First-principles data

crystal, space group, functional, remark, cell volume per atom [Å3/atom]
Hg2Al, Cmmm, SCAN+rVV10, doubtful: it relaxed to a cell whose proportions differ from the given one's by over 8%, 22